DFT results

[r²SCAN] orthorhombic Ba2CuGeSi2 (#69): real relative permittivity (n² − k²) at 633 nm = 9.2, imaginary part of the relative permittivity at 633 nm = 12